Q: What does DFT (LDA) give for Al3GaN2As2 in No. 38?
A: The cell volume per atom is 15.4 A^3/atom.

Q: What does PBE0 give for cubic CaSnO3?
A: The theoretical E_g (direct) is 4.797 eV.